Simulation summary

| Compound | Symmetry | System | Theory | Remark | Surface energy γ [J/m²] |
|---|---|---|---|---|---|
| SrPdSi | P2_13, cubic | (110) surface | r²SCAN | - | 1.1 |
| V4O5 | I4/m | (211) surface | r²SCAN | - | 1.8 |
| LaMn2SiC | Cmcm | (100) surface | r²SCAN | - | 1.7 |
| Ta7Ir6Cu | P4/mmm, tetragonal | (001) surface | r²SCAN | - | 2.4 |
| CoCuGa2 | Fm-3m, cubic | (331) surface | r²SCAN | - | 1.0 |
| La2CoN2 | I4/mmm, tetragonal | (110) surface | r²SCAN | - | 0.9 |
| Ca4Lu2Mn3Al9 | C2, monoclinic | (111) surface | r²SCAN | - | 1.2 |
| MnFe6Si | Cmmm, orthorhombic | (110) surface | r²SCAN | - | 2.4 |
| Ca2Fe3IrGe4 | P1, triclinic | (11-1) surface | r²SCAN | - | 1.1 |
| L21 Fe2VAl | - | (331) surface, spin polarisation off | r²SCAN | - | 3.6 |
| Cu2AuAsS4 | I-42m | (102) surface | r2SCAN+rVV10 | perhaps lowered by a distortion | 0.4 |
| Hf6MnBi2 | P-62m, hexagonal | (21-30) surface | r²SCAN | - | 1.4 |
| Nb2Cr2C3 | R-3m, rhombohedral | (01-18) surface | r²SCAN | - | 1.8 |
| TiSe5 | Cmcm, orthorhombic | (041) surface | r2SCAN+rVV10 | - | 0.2 |
| Hf2Ni9Ge | P4/mmm, tetragonal | (112) surface, spin polarisation off | GGA-PBEsol | - | 2.4 |
| La3Rh2Ge4 | C2/m | (001) surface | r²SCAN | - | 0.9 |